With one-shot HSE06 on r2SCAN+rVV10 orbitals and geometries, we obtain for a free-standing Hf0.5Zr0.5O2 slab (parent phase: monoclinic P21/c, orientation: (011), cation layers: 8) (Hf and Zr alternate layer by layer, nitrogen incorporated on each face as 1 × (2 N for 3 O) per 38 Å²) (remark: not checked against measurements; the k-mesh can miss a band edge) a higher of the two faces' vacuum levels minus the valence band edge energy of 5.95 eV, a surface ionization potential on the side where the vacuum level lies lower of 5.91 eV, an electron affinity χ on the side with the higher vacuum level of 1.30 eV, an electron affinity (E_vac − EC), lower-E_vac surface of 1.26 eV and a computed energy gap (counting any surface states) of 4.65 eV.